Simulation summary

| crystal | system | theory | remark | ground-state q<sub>Bader</sub>(W) [e] | Bader charge of W with the core hole (hole charge included) [e] | highest minus lowest initial-state W 4f7/2 core-level shift (CLS) among like atoms [eV] |
|---|---|---|---|---|---|---|
| bare W(110) surface | surface W atom (bonded to 10 W, and to Cl of the adsorbate; level with the adsorbate-free surface's top heavy atom; one of 5 alike) beside reacted Si2Cl6 (split into ClSi (on W), Cl2Si (on W) and 3 × Cl (on W)), coverage 0.88 × 10¹⁴ cm⁻² | r²SCAN on r²SCAN+rVV10 geometries | other products may be lower | 0.11 | -0.45 | 0.15 |